Computed values

According to r²SCAN, the (10-11) surface of CrGa in R-3m (ending in 2 Ga over CrGa2 and, on the other side, ending in Cr over Cr2Ga) has an average surface energy of 1.43 J/m² and a mean direction-averaged surface stress (tensile positive) of 1.6 N/m.
According to r2SCAN on a learned potential's paths, interstitial N diffusion in antiperovskite Ca3BiN (path: the easiest) has an activation energy for migration of 0.79 eV.
At the r²SCAN level, a dilute Zn solute in ThSi2-type yttrium disilicide (remark: it replaces Si) shows a solution energy E_sol at solute saturation of -0.36 eV, a relaxation volume ΔV_rel of -1.1 Å³ per solute atom and a strongest solute–vacancy binding energy among neighboring sites of -0.08 eV.
According to r2SCAN+rVV10, a random alloy of AgGa0.75In0.25Se2 in I-42d has a mean nearest-neighbour In–Se distance of 2.59 Å and a mean nearest-neighbour Ga–Se distance of 2.42 Å.